First-principles data

Q: What does HSE12s+SOC give for monoclinic Pd₂Ca₃As₄ (001) (C2/m) (16.1 Å film)?
A: The work function is 4.40 eV.

Task: estimate the PBEsol result for tetragonal Sn₆Ru₄Y (001) (I4̄2m) (9.8 Å film).
Answer: work function 4.71 eV

Task: estimate the PBEsol result for trigonal Sc₂LaNO₂ (112̄0) (P3̄m1) (8.0 Å film).
Answer: work function 2.57 eV

Task: estimate the r2SCAN+rVV10 result for tetragonal Sn₆Fe₄Mg (001) (I4̄2m) (9.5 Å film).
Answer: work function 4.56 eV

Task: estimate the r2SCAN+D3(BJ)+SOC result for tetragonal Au₄RhY₅ (110) (P4/mmm) (9.9 Å film).
Answer: work function 3.35 eV

Task: estimate the PBEsol result for tetragonal Ni₂PtCo₂ (110) (I4/mmm) (5.5 Å film).
Answer: work function 5.14 eV

Task: estimate the r2SCAN result for orthorhombic AuZr₃C (110) (Cmcm) (6.5 Å film).
Answer: work function 3.14 eV

Q: What does r2SCAN give for tetragonal ZnNi₅Sc₄ (110) (P4/mmm) (8.8 Å film)?
A: The work function is 3.72 eV.

Task: estimate the LDA result for tetragonal SnPdAu₂ (100) (I4̄m2) (8.2 Å film).
Answer: work function 5.03 eV

Task: estimate the HISS+SOC result for the (101) surface of Nb2WSi2 (P4/mbm) (9.3 Å film).
Answer: work function 3.98 eV

Q: What does HISS give for orthorhombic InTiHf₃ (001) (Cmcm) (6.5 Å film)?
A: The work function is 4.00 eV.

Task: estimate the r2SCAN result for the (110) surface of Pt4AuCu (P4/mmm) (7.8 Å film).
Answer: work function 5.49 eV